Compound	Space group	System	Method	Remark	Conduction-band effective mass [m0]
C$_{20}$H$_{8}$S$_{2}$	No. 14	6 GPa	SCC-DFTB+LJ (tight binding)	-	4.58
tetragonal SrZrO$_{3}$	-	-	DFT (LDA)	-	0.69
C$_{12}$H$_{6}$N$_{2}$O$_{2}$S$_{2}$	No. 14	2 GPa	r2SCAN+D3(BJ)	doubtful	2.28
C$_{7}$H$_{8}$S	No. 4	+2.4% equibiaxial strain in (010)	r2SCAN+D3(BJ)	-	1.36
AgAlO2	Pna21	-	DFT-r2SCAN	-	0.39
In$_{4}$Al$_{3}$P$_{4}$As$_{3}$	No. 160	0.5 GPa	DFT-r2SCAN	-	0.11
Cd$_{6}$S$_{2}$SeTe$_{3}$	No. 156	-	mTASK	-	0.18
Ca3GeO5	P-43m	-1.5% biaxial strain in the (001) plane, other dimensions held	vdW-DF2	-	0.43
CaTaNO2	Imma	-	DFT-HSE06	-	0.30
SrSnF$_{6}$ (strontium tin fluoride)	No. 166	-	DFT (LDA)	-	0.56
HfSn2SSe5	P3m1	+0.75% uniaxial strain along [1-100]	vdW-DF	doubtful: the differences between the cells may be largely numerical noise or rounding	0.42
CsGeO$_{6}$Cl	No. 149	uniaxial [11-20] strain of +1.6%, laterally clamped	optB88-vdW	-	0.64
Ga$_{5}$Al$_{3}$TeSe$_{7}$	No. 156	-	r2SCAN+D3(BJ)	-	0.52
ZnHfO$_{3}$ (zinc hafnium oxide)	No. 148	6 GPa	DFT-PBEsol	-	0.39
NaBiSTe	No. 160	-	optPBE-vdW	-	0.17
Cs2KHTe2O8	C2/m	-	DFT-HSE06	-	0.58
BrI	No. 63	-	DFT (LDA)	-	0.81
F	No. 69	6 GPa	rev-vdW-DF2	-	1.04
SrCa$_{2}$Tl$_{4}$O$_{9}$ (strontium calcium thallium oxide)	No. 155	-	DFT-PBEsol	-	0.30
SnO (tin oxide)	No. 64	-	rev-vdW-DF2	-	0.30
NaSr$_{2}$Pb$_{2}$B$_{3}$N$_{6}$	No. 69	-	LMBJ	-	0.48
phenacite-type Ge$_{3}$N$_{4}$	-	+1% equibiaxial strain in (11-20)	DFT-HSE06	-	0.27
Sc$_{2}$O$_{3}$ (scandium oxide)	No. 61	-	DFT-HSE06	-	2.39
YLu$_{2}$NbO$_{7}$ (yttrium lutetium niobium oxide)	No. 63	-	DFT-r2SCAN	doubtful	2.14